Simulation summary

Crystal  Case  Method  Remark  Bader charge on Ar [e]  Maximum displacement d_max of any glass atom [Å]  Energy cost of deforming the glass [eV]
vitreous CaMgSi₂O₆  one Ar atom, at one cell's lowest site, centred 2.59 Å from the nearest atom of the undisturbed glass, closest contact Ar to O 2.83 Å, at rest  r²SCAN+rVV10  a learned potential made the glass  -0.02  0.25  0.14